Simulation summary

[optB88-vdW//rev-vdW-DF2] MoI4* → MoI3* + I* on Mo(110) already carrying 7.1 × 10¹⁴ CH3/cm², 1.12 nm² cell (remark: the same calculation in rev-vdW-DF2 missed its lab check on clean surfaces' barriers; the layer rearranges into a higher form than its reference, and a lower one may exist): apparent activation energy relative to the gas-phase reactant = -0.37 eV
[binary-encounter-Bethe (BEB) theory on G0W0 levels//ωB97X-D3(BJ)] gaseous AuCl(PH3), name: chloro(phosphine)gold (remark: not checked against measurements): total electron ionization cross section at 70 eV = 15.2 Å², total electron ionization cross section at 100 eV = 14.6 Å², total electron ionization cross section at 200 eV = 11.4 Å², total electron ionization cross section at 500 eV = 6.65 Å², total electron ionization cross section at 1000 eV = 4.02 Å²